Simulation summary

## L21 Fe2SiZr
r2SCAN results
E_form: -0.27 eV/atom

## MgNiNpO6 (C2/c)
r2SCAN+U results
E_form: -2.24 eV/atom